1. SrMoO3 in C2/m: r²SCAN+U average electron effective mass 1.10 mₑ
2. Rb3Mn2Cl2F5 in I4/mmm: r²SCAN+U average electron effective mass 0.48 mₑ
3. RbIBr2 in P63/mmc: r²SCAN+rVV10 average electron effective mass 0.93 mₑ
4. BiLi6RbO6 in R-3m, no. 166: DFT-r2SCAN average electron effective mass 0.54 mₑ